DFT results

At the MACE-MPA-0 (machine-learned potential) level, AgInSeTe (R3m) shows an E$_{f}$ of -0.31 eV/atom. At the DFT-HSE06 level, Ge$_{4}$La$_{2}$NiPt (C2/m) (superlattice, 2/2 stacking) shows an E$_{f}$ of -0.95 eV/atom.